crystal  space group  system  functional  calculated minimum vertical band gap [eV]  experiment
SnGeS2  P21/m  -  HSE06@PBE  1.532  -
octalithium plumbate  R-3, No. 148  +1.6% strain along the [0001] axis, no transverse cell relaxation  PBE0@PBE  4.804  -
jadeite (AlNaSi$_{2}$O$_{6}$)  -  -  HSE06@PBE  7.442  -
CuAuI$_{2}$  P3m1, No. 156  -  PBE  0.304  -
Cd$_{2}$PI  P3m1, No. 156  -  r2SCAN  0.453  -
Cd$_{5}$S$_{3}$Te$_{2}$  I-4m2, No. 119  -  HSE06  1.274  -
ScBaO$_{2}$I  Cmcm, No. 63  -  PBEsol  2.951  -
SnSi4C5  R3m  -1.5% biaxial strain in the (0001) plane  GFN1-xTB (tight binding)  2.479  -
SnSi$_{3}$Ge$_{4}$  Pmm2, No. 25  biaxial ε$_{∥}$ = +2%, (001) plane  GFN1-xTB (tight binding)  0.378  -
BiCsO$_{2}$  C2/c, No. 15  -  PBEsol  2.326  -
rock-salt NaBr  Fm-3m  -  PBE+D3  4.174  band gap 7.5 eV (rock-salt, approximate)
tin monocarbide  P6$_{3}$mc, No. 186  -  GW (G0W0@PBE)  1.288  -
Zn$_{3}$Mg$_{4}$O$_{7}$  C2/m, No. 12  C2/m site ordering, fraction of unlike pairs = 52%  PBEsol  2.255  -
sphalerite-type cadmium(II) selenide  -  -  GW (G0W0@PBE)  1.159  band gap 1.67 eV (zincblende)
AlGa$_{2}$Sb$_{3}$  Imm2, No. 44  -3% strain along the [100] axis, no transverse cell relaxation  PBE  0.586  -
Sc$_{2}$Ge$_{2}$Te$_{5}$  P-3m1, No. 164  at 8 GPa  PBEsol0  1.203  -